Calculated properties

formula & system & method & remark & result \\
\hline
the gas-phase ligand exchange Ru(Me-amd)2(CO)2 + Al(CH3)3 → Ru(Me-amd)(CH3)(CO)2 + Al(Me-amd)(CH3)2 & Me-amd: N,N'-dimethylacetamidinate & PW6B95-D3(BJ)//ωB97X-D3(BJ) & not checked against measurements & 298 K enthalpy of the transition structure for elementary step 1 of 2 on the singlet PES relative to infinitely separated reactants -32.8 kJ mol⁻¹ \\
a-InGaZnO$_{4}$ (low density, 4.75 g/cc) & O atom (bonded to 1 In and 3 Zn at 1.98 to 2.12 Å), pristine, quenched model 5 & DFT (r2SCAN) & such values missed their lab check; a learned potential made the glass & ¹⁷O quadrupole coupling constant (C_Q) -3.16 MHz; asymmetry parameter η of the electric field gradient tensor 0.68 \\
electron-attachment-induced cleavage of vapor-phase BCl$_{2}$(OH$_{2}$) into neutral BCl(OH$_{2}$) and the atomic chlorine anion & - & r2SCAN-D4//ωB97X-D3(BJ) & not checked against measurements; a ligand is only loosely held, with no true bond & thermodynamic threshold (T = 0 K) 0.57 eV \\
Al impurity at the bcc-Mo Σ11(332)[1$\bar{1}$0] STGB & Mo-site substitution, d = 1.9 Å from the GB plane, GB area per solute 0.93 nm² & DFT (r2SCAN) & this method missed its lab check & segregation energy relative to a substitutional site in bulk Mo (negative = favorable segregation) -0.01 eV \\